{"compound": "ScNbFeAl3", "space_group": "Cm, No. 8", "method": "r²SCAN", "remark": "the magnetic order is undecided", "maximum local magnetic moment [μB]": 2.52, "μ_0M_s [T]": 0.00, "absolute DOS spin polarization at EF [%]": 0.00, "min(E_non-FM) − EFM [meV per magnetic atom]": -3}
{"compound": "MoO3 (molybdenum trioxide)", "space_group": "P63, No. 173", "method": "r²SCAN", "crystal density [g/cm³]": 3.99, "E_hull (compound itself excluded from the hull) [meV atom⁻¹]": 8, "cohesive energy of the solid [eV atom⁻¹]": 5.60, "experimental value": "MoO3 (orthorhombic, Pnma): density 4.71 g/cm³, cohesive energy 2136 kJ/mol (atomization energy at 0 K)"}
{"compound": "Ti4GeN2", "space_group": "Cmcm", "method": "r²SCAN", "shear elastic modulus [GPa]": 115, "Young modulus [GPa]": 289}
{"compound": "TiSn7O16(010) surface", "space_group": "Immm, No. 71", "method": "r²SCAN", "surface energy per unit area [J/m²]": 1.17}
{"compound": "Sr2Nb7O10", "space_group": "I4/mmm, No. 139", "method": "r²SCAN", "crystal density [g/cm³]": 6.44, "E_hull (compound itself excluded from the hull) [meV atom⁻¹]": 51, "cohesive energy of the solid [eV atom⁻¹]": 6.60, "DOS at EF [per eV per atom]": 0.21}
{"compound": "Na2Li2ZnTeO6", "space_group": "Fddd", "method": "r²SCAN", "enthalpy of formation [eV atom⁻¹]": -1.74}
{"compound": "Li3SbTe4", "space_group": "I-42m", "method": "r2SCAN+rVV10", "crystal density [g/cm³]": 4.28, "cohesive energy of the solid [eV atom⁻¹]": 2.81}
{"compound": "In14AlSb3As12(120) surface", "space_group": "I-4, No. 82", "method": "r²SCAN", "surface energy per unit area [J/m²]": 0.55}
{"compound": "Cs8(SH)4(SeH)3F", "space_group": "Pm, No. 6", "method": "r2SCAN+rVV10", "crystal density [g/cm³]": 3.89, "E_hull (compound itself excluded from the hull) [meV atom⁻¹]": 32, "cohesive energy of the solid [eV atom⁻¹]": 2.99}
{"compound": "KWTe2", "space_group": "P-1, No. 2", "method": "HSE", "calculated band gap [eV]": 0.95}
{"compound": "Li2CdTiTe4", "space_group": "I-42m, No. 121", "method": "r2SCAN+rVV10", "calculated band gap [eV]": 0.92}
{"compound": "Na8HfGe4Se12", "space_group": "P2, No. 3", "method": "HSE", "calculated Eg^SOC [eV]": 2.29}